{"formula": "Si-I", "case": "Reᵢ defect, charge -1, spin 1, about Td symmetry, nucleus: Si with 4 Si at 2.31 to 2.39 Å and 1 Re at 2.46 Å, 2.46 Å from the atom with the most spin, mean of 4 alike", "xc": "DD-PBE0 on HSE06 geometries", "remark": "sensitive to the k-mesh", "Voronoi spin population of the atom [electrons]": 0.147}